Formula; Symmetry; System; Functional; Remark; E_vac − E_VBM [eV]
Pt4 S3 Se5; -; sheet; r²SCAN+D3(BJ)-ATM; doubtful; 6.0
Al1 Mn1 Pt1 Ti1 (110); No. 216; 8.5 Å film; r²SCAN+rVV10; -; 4.8
Cd1 O4 Zn3 (100); No. 121; 7.0 Å film; HSEsol; -; 7.3
N2 W1 (101̄1); No. 181; 7.9 Å film; DFT (PBEsol); -; 5.6
NaPdO6I; P312; (11-20) surface, 5.1 Å film; DFT (PBEsol); -; 7.0
KMg2Cd2As3; R-3m; (11-20) surface, 11.0 Å film; HISS; -; 4.9
Y2Te3; Fddd; (001) surface, 19.3 Å film; DFT (r2SCAN); -; 5.1
F2 K1 N1 O1 (100); No. 62; 6.9 Å film; DFT (PBEsol); -; 6.5
beta-Ca₃N₂ (101̄0); -; 7.1 Å film; TASK; -; 1.1
Ba2BiSbO6; C2/m; (010) surface, 9.0 Å film; DFT (PBEsol); -; 4.9
Cu2CrSe4; P-42m; sheet, 1 layer; r²SCAN+rVV10; -; 5.1
InRhO₃ perovskite (100); -; 10.8 Å film; DFT (PBEsol); -; 5.2
Br1 F2 K1 Pb1 (110); No. 63; 10.8 Å film; SCAN+rVV10; -; 5.7
MgZn4S4Te; R3m; (11-20) surface, 5.9 Å film; HISS; -; 6.4
Mo1 O2 Sc1 (112̄0); No. 166; 6.0 Å film; DFT (PBEsol); -; 1.9
Ba1 Si1 Sr1 (110); No. 216; 10.9 Å film; r²SCAN+SOC; -; 2.6
At6 Rb2 Te1 (101); No. 87; 13.5 Å film; DFT (r2SCAN); -; 5.7
MgLa2PtO6; P21/c; (010) surface, 5.6 Å film; DFT (PBEsol); -; 5.1
RbAuTe; P63/mmc; (11-20) surface, 9.4 Å film; HSE12s; -; 4.8
Cr1 I6 Tl1 V1 (112̄0); No. 149; 3.5 Å film; DFT (PBEsol); doubtful: a label or description may not fit the structure that was computed; 5.0
Ag2 Si1 Te3 (010); No. 9; 13.3 Å film; DFT (r2SCAN); -; 5.5
N1 O3 Sc3 (010); No. 11; 7.8 Å film; DFT (LDA); -; 4.8
Al1 Ga1 N4 Sc2 (010); No. 12; 7.7 Å film; EV93; -; 3.4
I2 Mg1; No. 156; sheet, 1 layer; GAM; -; 6.3